Simulation summary

At the DFT (LDA) level, Ti3Mn3Cr2 (R-3m) (remark: doubtful: it includes the strain energy of another functional's geometry) shows an energy of mixing from Ti3Cr5 and Ti3Mn5 in the Im-3m structure of -66.08 meV/atom.